[DFT (r2SCAN)] RhBe₂ (I4/mmm): ρ_calc = 6.79 g cm⁻³, cohesion energy = 4.88 eV/atom, Fermi-level density of states = 0.186 per eV per atom [measured: RhBe2 (phase not stated): density 6.775 g/cm³ (X-ray density)]
[vdW-DF-cx] RbAgTe (P2₁3): calculated energy gap = 1.01 eV
[DFT (r2SCAN)] BiWO₃ (Pm-3m) (remark: the magnetic order is undecided): largest site-resolved magnetic moment = 0.16 Bohr magnetons, spontaneous magnetization = 0.00 T, unsigned degree of spin polarisation at EF = 0.0 %, energetic preference for ferromagnetism over the lowest-lying alternative ordering = 0.0 meV per magnetic atom
[r2SCAN+D4, averaged at 300 K] Zr₂COI₂ (P2/c): average hole effective mass = 0.94 m₀
[r2SCAN+rVV10] Pt3PbBi2 (R-3m): V/N = 25.4 Å³/atom
[Boltzmann equation in PET-MAD, on a structure that the potential relaxed and DFT didn't] NaBaIn₃P₃ (R-3m), temperature: 300: average κL at 300 K (MLIP, BTE) = 5.18 W m⁻¹ K⁻¹, κL,avg (300 K, isotopically pure, BTE, MLIP) = 5.20 W m⁻¹ K⁻¹, average phonon linewidth-to-frequency ratio at 300 K from the Boltzmann transport equation with a machine-learned interatomic potential = 1.3 %, ratio of coherences' conductivity κC to total lattice thermal conductivity at 300 K (Boltzmann equation, machine-learned force field) = 14 %, relative contribution of four-phonon processes to the scattering of heat-carrying modes at 300 K, from the Boltzmann transport equation with a machine-learned potential = 7 %, MFP below which phonons contribute 50% of κ_lat at 300 K (ML potential, BTE) = 42.2 nm
[r2SCAN+rVV10] Sr₃H₃I₂Br (P4/nmm): calculated energy gap = 3.77 eV
[r2SCAN+rVV10] K₃AgO (Pm-3m): formation energy = -0.64 eV/atom
[the Bethe-Salpeter equation (on r2SCAN's bands, from G0W0's gap)] lithium orthoniobate (C2/m), gap: G0W0: calculated energy of the lowest optically active exciton (with Eg from G0W0) = 5.51 eV
[DFT (r2SCAN)] ScZr5 (P-62m): ρ_calc = 5.89 g cm⁻³, formation energy with respect to competing phases = 13 meV/atom, cohesion energy = 5.42 eV/atom, Fermi-level density of states = 0.63 per eV per atom
[r2SCAN+rVV10] ThTe₅ (Cmcm): magnetic moment per atom = 0.00 Bohr magnetons per atom
[a learned potential, harmonic, on a structure that the potential relaxed and DFT didn't] KTlSe (P-62m), element: K: lowest zone-center optical phonon frequency (MLIP, imaginary shown as negative) = -33 1/cm, ML-potential frequency of the top Gamma-point phonon excluding the LO shift = 122 1/cm, lowest cell-doubling zone-boundary phonon frequency (MLIP, imaginary modes shown as negative) = -38 1/cm, frequency of the most unstable phonon mode with a machine-learned interatomic potential (negative, or 0 if all modes are stable) = -38 1/cm, maximum phonon frequency (machine-learning potential) = 144 1/cm
[DFT (r2SCAN)] Zn₆SiO₈ (Cm): effective mass of electrons = 0.29 m₀
[DFT-PBEsol] LaRhP (P-6m2): logarithmic average phonon frequency ω_log = 10.5 meV, London penetration depth λL in the clean limit = 69 nm, ξ0 (clean limit) = 22 nm, superconducting gap variation over the Fermi surface = 36 %, λ × mean-squared phonon energy = 257 meV²
[hybrid DFT (HSE06)] Tl3SbO3 (R3m): magnetic moment per atom = 0.00 Bohr magnetons per atom
[r2SCAN with independent particles and vdW-DF-cx's gap] BaHgTeSe (Cmc21): ion-clamped dielectric constant within the independent-particle approximation (IPA) = 9.93, spread in the absorption edge across light polarizations = 0.44 eV
[r2SCAN+rVV10] ZrCuSi₂ (P4/nmm): V/N = 15.4 Å³/atom
[DFT (r2SCAN)] FrUTaO₆ (Pnma), temperature: 300: largest eigenvalue of κ_lat (r2SCAN, phonon BTE, T = 300 K) = 1.66 W m⁻¹ K⁻¹, directionally averaged lattice thermal conductivity κl at 300 K for a monoisotopic composition (Peierls–Boltzmann equation, r2SCAN) = 1.62 W m⁻¹ K⁻¹, 4ph scattering rate Γ_4ph normalised by the total rate for heat-carrying modes at 300 K (BTE with r2SCAN force constants) = 11 %, phonon mean-free-path at a normalised accumulated thermal conductivity of 0.5 at 300 K (Peierls–Boltzmann equation, r²SCAN) = 5.1 nm
[r2SCAN's bands with HSE06's correction to the gap (with spin-orbit coupling)] CaSiAsBr₃ (P3m1), temperature: 300, carriers: holes, doping: 19: calculated band gap including spin-orbit coupling = 2.36 eV
[DFT (r2SCAN)] ScMg₄ (R-3m): magnetic moment per atom = 0.00 Bohr magnetons per atom
[DFT (r2SCAN)] B₃As₂PO₁₂ (C2): static k value = 6.3
[DFT (r2SCAN)] isokite (CaMg(PO₄)F): magnetic moment per atom = 0.00 Bohr magnetons per atom
[DFT (r2SCAN)] dibarium nitride (P-31m): formation energy = -0.40 eV/atom
[DFT (r2SCAN)] chromium(VI) oxide (Ama2) (remark: without LO-TO splitting): top zone-centre optical mode = 1070 1/cm
[hybrid DFT (HSE06)] thorium titanate (P-31m): calculated energy gap = 4.89 eV
[hybrid DFT (HSE06)] Na₂HgO₂ (I4/mmm): calculated energy gap = 2.90 eV
[derived from HSE06 and from r2SCAN's bands fitted to HSE06's (with spin-orbit coupling)] InTiTaO6 (Pc): calculated band gap including spin-orbit coupling = 4.87 eV
[hybrid DFT (HSE06)] HgCdGeTe₄ (I-4): calculated direct band gap = 1.14 eV
[DFT (r2SCAN)] half-Heusler LiMgSb (F-43m): formation energy = -0.70 eV/atom
[DFT (r2SCAN)] Tl₂WO₃F₂ (Pmm2): V/N = 19.9 Å³/atom
[r2SCAN+rVV10] RbBe₂F₅ (P321): magnetic moment per atom = 0.00 Bohr magnetons per atom
[hybrid DFT (HSE06)] Tl₂PdSe₂ (Pbam): calculated direct band gap = 0.84 eV